Formula & System & Method & Remark & Shortest Hf–O bond [angstrom] & Largest bonded Hf–O distance [angstrom] & Hf–N(ads) bond length [angstrom] \\
\hline
bare monoclinic HfO2(-111) & surface Hf atom (bonded to 6 O, and to N of the adsorbate; 0.8 Å below the adsorbate-free surface's top heavy atom) beside the adsorbed product of the step SiH2(NEt2)2 → SiH2(NEt2)* + NEt2*, coverage 0.76 per nm² & r2SCAN+rVV10 & the product may have lower forms & 2.11 & 2.38 & 2.07 \\